First-principles data

Crystal & Case & Functional & Remark & Bond length averaged over the stretching bonds [Å] \\
\hline
amorphous SiO$_2$ surface carrying 4.1 × 10¹⁴ OH/cm² & band of the antisymmetric Si-O stretch of OH bonded to Si (mixed with the bend of OH bonded to Si; motion of the slab's own bonds; one mode per cell) at the reacting site before the step O-H* + SiMe3Cl → O-SiMe3* + HCl, 1.5 nm² cell & rev-vdW-DF2 & one small patch, and a learned potential made the glass & 1.624 \\